Calculated properties

Calculations on CHC adsorbed on Rh(111) precovered with 7.9 O per nm² (1.01 nm² cell) with rev-vdW-DF2 (remark: the layer rearranges into a higher form than its reference, and a lower one may exist; the search may have missed a lower arrangement of the layer) yield a shortest C-Rh distance (adsorbate C, surface Rh) of 1.91 Å, a C–C bond length in the adsorbate of 1.34 Å and a r(C–H) within the adsorbate of 1.09 Å.